At the hybrid DFT (HSE06) level, CsYLuBr7 in Amm2 shows an enthalpy of mixing ΔH_mix from the Cmmm end members CsY2Br7 and CsLu2Br7 of 0.561 meV atom⁻¹.